Computed values

When magnesium manganese oxide (MgMn<sub>3</sub>O<sub>4</sub>) in P-43m, no. 215 is calculated with r2SCAN+U, the volume is 13 Å³/atom.

When the Co-Pd-Al compound Co<sub>2</sub>PdAl<sub>4</sub> in I4/mmm, no. 139 is calculated with r2SCAN, the net magnetic moment is 0.0 μB/atom.

We ran r2SCAN on Sc2Ge in I4/mmm and found that its largest atomic moment is 0.21 μB, its magnetisation is 0.11 T, its size of the spin polarisation at Fermi level is 44 % and its lead of parallel spins over the best other order is 5 meV per magnetic atom.

We ran r2SCAN on YSc2Ge in I4/mcm and found that its density is 4.46 g/cm³, its energy above competing phases is 265 meV/atom, its cohesive energy is 4.39 eV/atom and its states at Fermi level is 0.98 per eV per atom.